According to ωB97M-V/SMD//B3LYP-D4, the fourth transition state in the aqueous oxidation of the Si-H bond of SiH2(NH2)-H (a cluster model of hydrogen-rich nitride or polysilazane) by HO2⁻ (3 further explicit waters, etchant at 1 mol/L, multistep oxidation; at this point: H-O forms, Si-H breaks and O-O breaks) (remark: probably too high, as this functional overestimates saddles with a long O-O bond) has a Si-H Wiberg bond order (bond to the leaving group) of 0.49, an intrinsic atomic orbital charge on the central Si of 1.12 e and an intrinsic atomic orbital charge on the leaving H of -0.19 e. According to ωB97M-V/SMD//B3LYP-D4, the second transition state in the aqueous oxidation of the Si-H bond of Si(OH)-H on an edge of a ten-atom cage cut from silicon and capped with H, as on a (100) face (a cluster model of silicon) by H2O2 with NH3 (3 further explicit waters, etchant at 1 mol/L, its parts already together, multistep oxidation; at this point: H-O forms, Si-H breaks, O-O breaks and H transfer) (remark: probably too high, as this functional overestimates saddles with a long O-O bond) has a Si-H Wiberg bond order (bond to the leaving group) of 0.55, an intrinsic atomic orbital charge on the central Si of 0.92 e and an intrinsic atomic orbital charge on the leaving H of -0.15 e. At the ωB97M-V/SMD//B3LYP-D4 level, the second transition state in the aqueous oxidation of the Si-H bond of SiH(NH2)2-H (a cluster model of hydrogen-rich nitride or polysilazane) by H2O2 (3 further explicit waters, etchant at 1 mol/L, multistep oxidation; at this point: 2 H transfers) shows a Si-H Wiberg bond order (bond to the leaving group) of 0.87, an intrinsic atomic orbital charge on the central Si of 1.25 e and an intrinsic atomic orbital charge on the leaving H of -0.21 e. According to ωB97M-V/SMD//B3LYP-D4, the first transition state in the aqueous cleavage of the Si-H bond of Si(SiH3)2(OH)-H (a cluster model of silicon) by NH2O⁻ (3 further explicit waters, etchant at 1 mol/L, associative path; at this point: Si-O forms and H transfer) has a Si-H Wiberg bond order (bond to the leaving group) of 0.83, an intrinsic atomic orbital charge on the central Si of 0.72 e, an intrinsic atomic orbital charge on the leaving H of -0.23 e and a Si-O Wiberg bond order (forming bond) of 0.19. According to ωB97M-V/SMD//B3LYP-D4, the second transition state in the aqueous oxidation of the Si-H bond of SiH2(GeH3)-H (a cluster model of SiGe) by H2O2 with F⁻ (3 further explicit waters, etchant at 1 mol/L, its parts already together, multistep oxidation; at this point: H-O forms, Si-H breaks, O-O breaks and H transfer) has a Si-H Wiberg bond order (bond to the leaving group) of 0.65, an intrinsic atomic orbital charge on the central Si of 0.73 e and an intrinsic atomic orbital charge on the leaving H of -0.13 e. According to ωB97M-V/SMD//B3LYP-D4, the first intermediate in the aqueous oxidation of the Si-H bond of SiH(SiH3)(OH)-H (a cluster model of silicon) by peracetic acid (3 further explicit waters, etchant at 1 mol/L, multistep oxidation; at this point: adduct) has a Si-H Wiberg bond order (bond to the leaving group) of 0.78, an intrinsic atomic orbital charge on the central Si of 0.91 e and an intrinsic atomic orbital charge on the leaving H of -0.28 e. At the ωB97M-V/SMD//B3LYP-D4 level, the second transition state in the aqueous cleavage of the Si-H bond of SiH(OH)2-H by HF (3 further explicit waters, etchant at 1 mol/L, associative path; at this point: Si-H breaks and H transfer) shows a Si-H Wiberg bond order (bond to the leaving group) of 0.39, an intrinsic atomic orbital charge on the central Si of 1.58 e and an intrinsic atomic orbital charge on the leaving H of -0.28 e. At the ωB97M-V/SMD//B3LYP-D4 level, the first intermediate in the aqueous oxidation of the Si-H bond of SiH2(OH)-H by peracetic acid (3 further explicit waters, etchant at 1 mol/L, multistep oxidation; at this point: adduct) shows a Si-H Wiberg bond order (bond to the leaving group) of 0.87, an intrinsic atomic orbital charge on the central Si of 1.01 e and an intrinsic atomic orbital charge on the leaving H of -0.23 e. At the ωB97M-V/SMD//B3LYP-D4 level, the first transition state in the aqueous cleavage of the Si-H bond of Si(SiH3)(OH)2-H (a cluster model of silicon) by HF with H3O⁺ (3 further explicit waters, etchant at 1 mol/L, its parts already together, associative path; at this point: Si-F forms and 3 H transfers) shows a Si-H Wiberg bond order (bond to the leaving group) of 0.87, an intrinsic atomic orbital charge on the central Si of 1.20 e, an intrinsic atomic orbital charge on the leaving H of -0.19 e and a Si-F Wiberg bond order (forming bond) of 0.19.